{"compound": "BaSrCdAs2", "space_group": "P3m1", "method": "GGA-PBE", "Hill-averaged shear modulus GH [GPa]": 15.23, "VRH-averaged elastic modulus E [GPa]": 39.48, "C11 [GPa]": 66.00, "C12 [GPa]": 32.11, "C13 [GPa]": 25.11, "C33 [GPa]": 28.74}